First-principles data

A (11-20)-oriented surface of calcium subnitride (Ca2N) (space group No. 166) (7.1 Å thick) was studied in LDA (remark: doubtful: it includes the strain energy of another functional's geometry), where its surface energy equals 0.89 J/m².

Within r2SCAN, the neutral point defect Ge_Si (site 1 of 2) in SnGeSiN4 (space group No. 6) (supercell size: 28 atoms) is found to have a mean outward shift of the defect site's first shell of neighbours of 0.081 Å and a largest shift of a host atom of 0.094 Å.

Within LDA, the (110) surface of potarite (PdHg) (space group P4/mmm) (12.7 Å film) is found to have a work function of 4.87 eV.

Within LDA, a (010)-oriented surface of IrAgTe4 (space group No. 14) (6.6 Å thick) is found to have an electron affinity of 4.61 eV.

Te substituting for P in Ir2P (space group Fm-3m) (1 in 8) was studied in r2SCAN, where its density of states within about 0.4 eV of the Fermi level equals 0.273 states/eV per atom.

HfPdSi (space group No. 62) was studied in PW91, where its calculated band gap equals 0.00 eV.

Within HSE06@PBE, indium sesquioxide (In2O3) (space group No. 12) is found to have a calculated band gap of 2.46 eV. In the lab, In2O3 (bixbyite, Ia-3) shows a band gap of 2.9 eV (direct).

Ba6N2BiSb (space group P-6m2) was studied in PET-OMAD-S (machine-learned potential), where its highest zone-centre vibration of the computed cell equals 445.8 cm⁻¹ and its energy of mixing from Ba3NSb and Ba3NBi in the P63/mmc structure equals 1.067 meV/atom.

Al4Se3S (space group No. 156) was studied in PBE+D3(BJ), where its lattice constant a equals 3.684 Å and its lattice constant c equals 16.12 Å.

Within PBEsol, the neutral point defect V_S in HgZnSSe (space group No. 160) (28-atom supercell, referenced to the pure elements) is found to have a formation energy of 1.44 eV.

A (101)-oriented surface of scheelite-type hafnium germanate (8.8 Å thick) was studied in PBEsol, where its mean distance to the nearest neighbour equals 1.822 Å, its distance between the film's outermost nuclei equals 8.250 Å and its shortest distance between two atoms equals 1.740 Å.

Within GLLB-SC, an atomically thin sheet of molybdic oxide-II (thickness 1 layer) is found to have a calculated band gap of 3.23 eV. Measurements on bulk MoO3 (α) find a band gap of 3.0 eV (approximate, reported values vary from 2.7 to 3.2 eV).